Task: estimate the ωB97M-V//ωB97X-D3(BJ) result for the gas-phase dissociative ionization e⁻ + tBu → Me2C=CH2⁺ + H + 2 e⁻ (parent molecule: tert-butyl radical) (remark: not checked against measurements).
Answer: Eth (thermochemical, 0 K) 10.44 eV

Task: estimate the DFT (r2SCAN) result for an In atom (neighbours O at 2.11, 2.18, 2.18, 2.23, 2.25 and 2.35 Å; nearest metal Zn at 3.03 Å; 4.49 Å from the defect) at an O vacancy (charge +1; the missing O was bonded to 4 Zn; nearest metals Zn at 1.8 Å, Zn at 1.9 Å, Zn at 2.0 Å, Zn at 2.3 Å and Ga at 3.5 Å) in amorphous mixed oxide of indium, gallium and zinc in the atomic proportions 1:1:4 (remark: not checked against measurements; a learned potential made the glass; this method's Ga and In couplings were 30 to 70% too small in two measured radicals; the isotropic part lacks core polarization; this form is never the stable one in HSE06).
Answer: isotropic ¹¹⁵In HFCC 29.6 MHz, ¹¹⁵In hyperfine interaction along the principal axis of weakest coupling 29.0 MHz, ¹¹⁵In HFCC (intermediate-magnitude principal component) 29.1 MHz and ¹¹⁵In A-tensor principal value (largest by absolute value) 30.6 MHz

Q: What does r2SCAN + spin-orbit coupling give for Hf3Si2 [P4/mbm] (r2SCAN-optimized geometry)?
A: The ballistic-limit conductance per cross-sectional area, current crossing the (001) plane is 0.580 ×10¹⁵ S/m², the ballistic-limit conductance per cross-sectional area, current crossing the (100) plane is 0.449 ×10¹⁵ S/m², the ballistic-limit conductance per cross-sectional area, current crossing the (110) plane is 0.436 ×10¹⁵ S/m², the ballistic-limit conductance per cross-sectional area, current crossing the (101) plane is 0.553 ×10¹⁵ S/m² and the ballistic-limit conductance per cross-sectional area, current crossing the (111) plane is 0.538 ×10¹⁵ S/m².

Q: What does r2SCAN+rVV10 give for wurtzite AlN with Lu on 50% of the cation sites (stress-free, one quasi-random Al24Lu24N48 cell, single domain) (remark: not checked against measurements)?
A: The elastic stiffness C11 is 235 GPa, the elastic stiffness C12 is 135 GPa, the elastic stiffness C13 is 129 GPa, the elastic stiffness C33 is 170 GPa and the elastic stiffness C44 is 89 GPa.

Task: estimate the r2SCAN+rVV10//rev-vdW-DF2 result for the reaction cyclo[CCHCHCHCHCH]* → CHCHCHCHCHC* on Si-terminated C49-TiSi2(021) (axes a < c < b) (remark: the same calculation in rev-vdW-DF2 missed its lab check).
Answer: activation barrier relative to the adsorbed reactant 1.21 eV

Task: estimate the r2SCAN+rVV10 result for the reaction [C4H12NSi]* + Hf(NMe2)4 → NMe2* + [C4H12NSi]Hf(NMe2)3* (Hf(NMe2)4 = tetrakis(dimethylamido)hafnium) at a full inhibitor layer of (dimethylamino)trimethylsilane (bound by SiMe3(NMe2) → SiC4H12N* + CH3*; 0.9 per nm²) on bare amorphous Al2O3 surface (supercell area of 1.11 nm²) (remark: an unconfirmed saddle; one patch of a glass that a learned potential made).
Answer: QTAIM charge of the reacting Al atom at the transition state 2.54 e and QTAIM charge of the reacting Hf atom at the transition state 2.40 e

Q: What does optB88-vdW//rev-vdW-DF2 give for the reaction C2H2* → CHC* + H* on Mo(110) (remark: the same calculation in rev-vdW-DF2 missed its lab check)?
A: The activation barrier relative to the adsorbed reactant is 1.10 eV and the transition-state level on the energy profile, with the gas-phase reactant as zero is -2.88 eV.

Task: estimate the spin-polarized r2SCAN+rVV10 on geometries relaxed without spin result for a wurtzite AlN(0001) film sandwiched between Ti-terminated TiN(111) electrodes under short-circuit conditions (10 cation layers, mismatch taken up by straining the rock-salt TiN, abrupt interfaces, no domain walls) (remark: the same calculation in r2SCAN+rVV10 missed its lab check; sensitive to spin; includes any change in the interface's bonding).
Answer: ΔφBn on switching P from pointing toward the electrode to pointing away from it -0.24 eV